DFT results

At the HSE06 with spin–orbit coupling level, InAs/InAs0.625P0.375 on InAs0.75P0.25(001) shows a conduction band step from the first layer to the second layer of 0.170 eV, a valence band step from the second layer to the first layer of 0.161 eV, a calculated band gap Eg of the first layer of 0.308 eV and a calculated band gap Eg of the second layer of 0.638 eV.

At the r2SCAN with hybrid band edges level, a-SiZrO4 in contact with 4H-SiC (remark: a learned potential made the glass; this method failed a lab check: barrier for electrons) shows an electron injection barrier of 1.27 eV.

According to GGA-PBEsol, Zr18Mo8B3 (C2/m, no. 12) has a rigidity modulus of 43 GPa and a Young's modulus of 116 GPa.

According to r2SCAN+rVV10, Pm-3m NdZn (110)/Fm-3m CdF2 (110) has a minimum distance across the interface d_min of 2.30 Å and an interface dipole (ID) of -0.676 eV.

At the GGA-PBEsol level, TaWCo6 (P-6m2, no. 187) shows a ΔEf of -0.21 eV atom⁻¹.

According to r2SCAN+rVV10, Fm-3m KF(100) on Immm CsS(101), fit 3 has a work of separation of 0.225 J/m^2, a minimum distance across the interface d_min of 2.87 Å and an interface dipole (ID) of 0.494 eV.

At the r2SCAN+rVV10 with HSE06 band edges level, the 1L SnS/Sc (0001) interface (remark: the sheet didn't stay whole; this method failed a lab check: a barrier's change between two contacts, against spectra) shows an n-type SBH of 0.942 eV and a p-type SBH of 1.20 eV.

At the r2SCAN with HSE06 band edges level, the Er3Si5/GaP (001) interface (remark: this method failed a lab check: a barrier's change between two contacts on one III–V crystal; this method failed a lab check: a barrier's change between two nitrides or other such compounds on Si or Ge; 4f levels left out) shows an n-type SBH of 0.701 eV and a p-type SBH of 1.53 eV.

At the r2SCAN+rVV10 level, Fm-3m CaF2 (111)/Pnma SrY2O4 (100), fit 2 shows a work of separation of 0.707 J/m^2, a minimum distance across the interface d_min of 2.26 Å and an interface dipole (ID) of 0.226 eV.

According to HSE06 with spin–orbit coupling, the CdTe–ZnTe heterointerface grown on Zn0.5Cd0.5Te(110) has a conduction band step from the first layer to the second layer of 0.247 eV, a valence band step from the second layer to the first layer of 0.0836 eV, a calculated band gap Eg of the first layer of 1.21 eV and a calculated band gap Eg of the second layer of 1.55 eV. In experiments on the interface of ZnTe with CdTe, the valence band offset is 0.1 eV (in size, approximate; two reports disagree on sign).

According to r2SCAN+rVV10 with HSE06 band edges, Fm-3m SrO(100) on Pm-3m BaSnO3(100) has a valence band step from the substrate to the film of -0.756 eV and a conduction band step from the substrate to the film of 1.43 eV.

At the r2SCAN+rVV10 level, P4_2/n Nb3Si (110)/Pm-3m Sr3BiN (110), fit 2 (remark: this method failed a lab check: work of separation) shows a work of separation of 1.76 J/m^2.

At the r2SCAN+rVV10 with HSE06 band edges level, Pa-3 CuS2 (100) on a Fm-3m CaSe (100) substrate (remark: this method failed a lab check: a barrier's change between two metals on one substrate) shows an n-type SBH of 2.45 eV and a p-type SBH of 0.393 eV.

At the r2SCAN+rVV10 with HSE06 band edges level, the F-43m InP (111)B/P-3m1 SrZn2P2 (0001) interface shows a valence band step from the substrate to the film of -0.347 eV and a conduction band step from the substrate to the film of -0.411 eV.

At the HSE06 with spin–orbit coupling level, In0.5Ga0.5As/AlAs on In0.25Ga0.75As(001) shows a conduction band step from the first layer to the second layer of 0.516 eV, a valence band step from the second layer to the first layer of 0.595 eV, a calculated band gap Eg of the first layer of 0.731 eV and a calculated band gap Eg of the second layer of 1.84 eV.

According to r2SCAN+rVV10 with HSE06 band edges, the 2D heterostructure MoTeS/MoTe2 has a conduction band step from the bottom layer to the top layer of -0.885 eV.